First-principles data

When rhombohedral cesium zirconium selenide (Cs3Zr4Se8) [R3m, No. 160] is calculated with PBEsol, the ratio of the middle to the lowest plasma frequency is 12.3.
We ran r²SCAN on RaZr4S8 [R3m] and found that its ratio of the middle to the lowest plasma frequency is 10.8.